Calculated properties

r2SCAN+rVV10 run on Ge2 La1 Ni8 Y1 (space group Immm) finished: calculated band gap E_g = 0.00 eV
DFT-HSE06 run on SiGe (space group Amm2) finished: calculated band gap E_g = 0.99 eV [lab value: Si0.5Ge0.5 (alloy, amorphous): optical gap = 1.43 eV (film, hydrogenated a-Si,Ge:H, about 50 at.% Ge, magnetron sputtered, Tauc plot)]
DFT-HSE06 run on Ir1 Ni2 Ru1 Si8 (space group P4/mmm) finished: calculated band gap E_g = 0.00 eV
BEEF-vdW run on Ag1 In1 O4 Zn2 (space group I4̄2m) finished: calculated band gap E_g = 0.00 eV
SCAN+rVV10 run on Au1 Bi1 S2 (space group R3̄m) finished: calculated band gap E_g = 0.77 eV
GW (G₀W₀@r2SCAN) run on CsZnAs (space group Cmcm) finished: calculated band gap E_g = 1.10 eV
DFT-PBEsol run on C1 Ge5 Si1 Sn1 (space group Cm) finished: calculated band gap E_g = 0.00 eV
AM05 run on Pb3ZnSe2Te2 (space group R-3m), on the lattice of Pb3CdSe2Te2 finished: calculated band gap E_g = 0.20 eV
DFT-HSE06 run on Cd4MgZnSe5Te (space group Cm) finished: calculated band gap E_g = 1.65 eV
HSE03+SOC run on Ca2 Hf1 P3 Sb1 Zr1 (space group Pm) finished: calculated band gap E_g = 0.00 eV
GW (G₀W₀@HSE06) run on SiBr2Cl (space group C2/m), at 2 GPa finished: calculated band gap E_g = 6.85 eV
DFT-HSE06 run on Ga1 Hf2 Mn3 (space group R3̄m), (0001) in-plane biaxial strain of +1% finished: calculated band gap E_g = 0.00 eV
GW (G₀W₀@r2SCAN) run on Al1 Ga2 In1 Sb4 (space group P4̄2m), (001) in-plane biaxial strain of +2% finished: calculated band gap E_g = 0.54 eV
DFT-PBEsol run on Ag1 Y1 Zn2 (space group Fm3̄m) finished: calculated band gap E_g = 0.00 eV
TM run on Al3 Cu1 Fe2 (space group P4/mmm), +0.75% strain applied along the [110] axis finished: calculated band gap E_g = 0.00 eV
LDA (VWN) run on Cd1 Cl2 O2 Sn2 (space group C2/m) finished: calculated band gap E_g = 2.00 eV